According to HSE06 + spin-orbit coupling, hole transport in GeSi7 in P-43m, #215 has a Seebeck coefficient at 300 K (doping 1e+18 per cm³) of 482 μV/K, a Seebeck coefficient at 300 K (doping 1e+19 per cm³) of 291 μV/K, a Seebeck coefficient at 300 K (doping 1e+20 per cm³) of 132 μV/K and a Seebeck coefficient at 300 K (doping 1e+21 per cm³) of 34 μV/K.
According to r²SCAN + spin-orbit coupling, electrons in the conduction band of BiSb7Te12 in C2/m, #12 (remark: The undoped crystal's own electrons and holes change the coefficient by 10 μV/K or more up to 10¹⁸ per cm³ at 300 K, up to 10¹⁹ at 600 K and up to 10²⁰ at 900 K, and the second set's often at heavier doping and lower temperature too. Those values, of which some even have their sign reversed, hang on the gap, and on giving electrons and holes the same relaxation time. r2SCAN usually makes a gap too narrow. In the DFT code and without spin-orbit coupling, HSE06 gives these bands a gap of 0.48 eV) has a highest power factor over relaxation time (with a coefficient of at least 100 microvolt per K, 900 K) of 15 ×10¹⁰ W/(m K² s).
At the HSE06 + spin-orbit coupling level, electrons in O3-NaRhO2 in R-3m shows a Seebeck coefficient at 300 K (doping 1e+18 per cm³) of -633 μV/K, a Seebeck coefficient at 300 K (doping 1e+19 per cm³) of -436 μV/K, a Seebeck coefficient at 300 K (doping 1e+20 per cm³) of -243 μV/K and a Seebeck coefficient at 300 K (doping 1e+21 per cm³) of -87 μV/K.
At the r²SCAN + spin-orbit coupling level, electrons in LiAlTe2 in I-42d shows a highest power factor over relaxation time (with a coefficient of at least 100 microvolt per K, 300 K) of 9.1 ×10¹⁰ W/(m K² s) and a highest power factor over relaxation time (with a coefficient of at least 100 microvolt per K, 600 K) of 37 ×10¹⁰ W/(m K² s).
At the DFT (r2SCAN) level, CaRh6As4 in P-6m2, #187 shows a vibrational free energy (50 K) of 31 meV/atom, a vibrational free energy (100 K) of 27 meV/atom, a vibrational free energy (200 K) of 9 meV/atom, a vibrational free energy (298 K) of -20 meV/atom, a vibrational free energy (600 K) of -151 meV/atom and a vibrational free energy (1000 K) of -386 meV/atom.
According to DFT (r2SCAN), Zr3GeO8 in I-42m, #121 has a mean longitudinal polar phonon of 73 meV.
According to DFT (r2SCAN), La2CuAlS5 in Cmc21, #36 has an elastic constant (C44) of 29.2 GPa, an elastic constant (C55) of 49.1 GPa and an elastic constant (C66) of 46.6 GPa.
According to DFT (r2SCAN), Ba2MgIrO6 in Fm-3m, #225 (remark: without LO-TO splitting) has a top optical phonon of 744 cm⁻¹.